First-principles data

an O vacancy with added NH near the interface of orthorhombic HfO2(100) on amorphous SiO2, 0.3 Å into the orthorhombic HfO2 from interface 1 by HISS (remark: one site in one model; not checked against measurements) -> passivation reaction energy (negative if exothermic) exchanging atoms with N2 molecules and H2 molecules (Fermi level at mid-gap of orthorhombic HfO2) -1.19 eV, passivation reaction energy (negative if exothermic) from NH3, releasing H2 (Fermi level at mid-gap of orthorhombic HfO2) 0.04 eV